DFT results

ordered Na0.5Li0.5Cl (P4/mmm, tetragonal) by PET-OMAD-S+D3(BJ) (machine-learned potential) => lowest optical phonon at the zone centre (negative if imaginary) 84.82 cm⁻¹
Sn3GeO8 (Immm), Bi substituting for Sn (site 2 of 2), 1 in 6 by HSE06+D3(BJ) => calculated gap between filled and empty levels 0.000 eV
TiSi2 (Immm, orthorhombic) by DFT-PBEsol => density of states at the Fermi level 0.466 states/eV per atom, mean Fermi velocity 6.076 10⁵ m/s
TaNbWC3(010) (Imm2, orthorhombic), 6.7 Å thick film by PET-MAD-S 1.6 (machine-learned potential) => surface energy 1.29 J/m²